DFT results

C2H5 adsorbed on Ir(111) with a precoverage of 2.9 CH2CHCH2 nm⁻², 1.03 nm² cell / r²SCAN+rVV10//rev-vdW-DF2 (remark: the same calculation in rev-vdW-DF2 missed its lab check on clean surfaces) / ΔEf [CH4(g)/H2(g) reference] 0.98 eV / change in adsorption energy relative to the clean surface (positive = weaker binding) 0.20 eV
interstitial O atom in the vicinity of the a-Al2O3/a-In3GaZn2O8 interface, 2.2 Å into the amorphous Al2O3 from interface 1, bonded to 1 Al + 1 In + 1 O at charge +2, bonded to 2 Al + 1 In at charge -2, Fermi level at the VBM of amorphous In3GaZn2O8, against O2 molecules / r2SCAN (remark: one site in one model; not checked against measurements) / E_f (q = +1) 0.78 eV / E_f (q = 0) 1.06 eV